First-principles data

TaNi12Ge3 (space group P4/mmm) / DFT (PBEsol) / E_form: -0.35 eV per atom
Na2HgSiO4 (space group Pc) / HSEsol / E_form: -1.92 eV per atom
Zn16TiSi15N32 (space group P1) / r2SCANh / cell volume per atom: 10.3 A^3/atom
1T-ZrS2 (space group P-3m1) / DFT (r2SCAN) / net magnetization: 0.00 Bohr magnetons per atom
InSiS (space group R-3m) / optB86b-vdW / E_form: -0.34 eV per atom
Zn5Te4Se (space group C2) / DFT (r2SCAN) / crystallographic density Dx: 5.57 g/cm³ / signed distance to the hull of all other phases (positive above): 11 meV atom⁻¹ / atomization energy per atom: 2.51 eV per atom
ZnHf3V8O24 (space group P-1) / hybrid DFT (HSE06) (remark: the magnetic order is undecided) / largest site-resolved magnetic moment: 0.72 Bohr magnetons / magnetization: 0.14 T / energy by which FM order is favored over the best competing order: -0.4 meV per magnetic atom
BaSr3Fe2Ti2O12 (space group P4/mmm) / r2SCAN+U (remark: the magnetic order is undecided) / largest site-resolved magnetic moment: 3.51 Bohr magnetons / magnetization: 0.39 T / magnitude of the spin polarisation of the Fermi-level density of states: 71 % / energy by which FM order is favored over the best competing order: 1 meV per magnetic atom
HgB4As4S (space group I-4) / r2SCAN+rVV10 / net magnetization: 0.00 Bohr magnetons per atom
Na2ZnTiS4 (space group I-4) / DFT (r2SCAN) / modulus of elasticity in shear: 10 GPa / modulus of elasticity: 28 GPa
Cr3C6Te4 (space group P-3m1) / DFT (r2SCAN) / B0: 50 GPa
Ag8Zn15Al8Sn2Te31 (space group P1) / HSEsol / cell volume per atom: 29.3 A^3/atom
BeRh2S4 (space group Fd-3m) / G0W0 from r2SCAN (with r2SCAN's spin-orbit coupling added) / theoretical spin-orbit-corrected G0W0 minimum direct gap: 1.11 eV / theoretical G0W0+SOC direct–fundamental gap difference: 0.00 eV
GaB2N3 (space group Cmc21) / hybrid DFT (HSE06) / theoretical energy gap: 5.05 eV
kyanite (Al2SiO5) / r2SCAN+rVV10 / crystallographic density Dx: 3.69 g/cm³ / signed distance to the hull of all other phases (positive above): -12 meV atom⁻¹ / atomization energy per atom: 6.58 eV per atom [measured: density = 3.675 g/cm³ (kyanite, X-ray density)]
Sb(N3)3 (0 1 1) (space group P-1) / r2SCAN+rVV10 / specific surface energy: 0.26 J m⁻²
Lu15IrO24 (space group R-3) / hybrid DFT (HSE06) / theoretical energy gap: 3.55 eV
BaSb2Te4 (space group Pnma) / r2SCAN+rVV10 / crystallographic density Dx: 5.99 g/cm³ / signed distance to the hull of all other phases (positive above): 12 meV atom⁻¹ / atomization energy per atom: 3.21 eV per atom
thortveitite-type Y2Si2O7 / DD-RSH-CAM with spin-orbit coupling / theoretical minimum direct energy gap less the fundamental gap with the dielectric-dependent range-separated hybrid DD-RSH-CAM: 0.00 eV
CoGe (space group P-62m) / DFT (r2SCAN) / E_form: -0.07 eV per atom
Gd3Si6N11 (space group P4bm) / DFT (r2SCAN) / modulus of elasticity in shear: 104 GPa / modulus of elasticity: 256 GPa
Cu2SnSeS2 (space group Cmc21) / DFT (r2SCAN) / net magnetization: 0.00 Bohr magnetons per atom
K2NaLiMo6Se8 (space group P-1) / DFT (r2SCAN) / E_form: -0.88 eV per atom
ZnBe3Se4 (space group I-42m) / G0W0 from r2SCAN (with r2SCAN's spin-orbit coupling added) / theoretical spin-orbit-corrected G0W0 minimum direct gap: 4.03 eV / theoretical G0W0+SOC direct–fundamental gap difference: 0.00 eV
CsMg3PTe2 (space group P42/mmc) / DFT (r2SCAN) / theoretical Eg^dir: 1.80 eV
RbSc3O5 (space group Pnma), (101) surface / DFT (r2SCAN) / specific surface energy: 0.78 J m⁻²
Mg3ZnSe4 (1 0 2) (space group I-42m) / r2SCAN+rVV10 / IP: 6.35 eV
TeF6 (space group R-3), (2-1-16) surface / r2SCAN+rVV10 / specific surface energy: 0.13 J m⁻²
Heusler ScPd2Sn (space group Fm-3m), (211) surface / DFT (r2SCAN) / specific surface energy: 1.36 J m⁻²
Cu2ZnSiTe4 (space group Pmn21) / r2SCAN+rVV10 / B0: 59 GPa
Fe2Ni3 (space group C2/m), H interstitial / DFT (r2SCAN) (remark: in a cell of 15 atoms) / binding energy of an extra hydrogen atom to the host lattice: -0.19 eV / ΔV_rel(H_i): 2.2 Å³
Li2MnHfO4 (space group P4122) / r2SCAN+U / theoretical energy gap: 3.55 eV